Calculated properties

rev-vdW-DF2 run on reaction Hf(NH2)(Cp)* → Hf(Cp)* + NH2* on Hf/N-terminated HfN(100) finished: Hf-N bond length in the transition state (breaking bond) = 3.29 Å, TS imaginary mode frequency with a frozen slab (absolute value) = 166 1/cm, net adsorbate charge at the transition state from Bader analysis = -0.48 e, ΔZPE‡ (forward) = -0.02 eV